cubic BeCl$_2$ (beryllium dichloride) [Pa-3] / r2SCAN0 / calculated energy band gap: 9.1 eV
tetragonal Cr$_2$USi$_2$C [P4/mmm] / r2SCAN / formation enthalpy: -0.4 eV per atom
hexagonal Al$_3$ZnTh$_2$ [P6/mmm] / r2SCAN / shear modulus: 61 GPa / modulus of elasticity: 148 GPa
AsP [Cmc21] / r2SCAN+rVV10 / V/N: 22 A^3/atom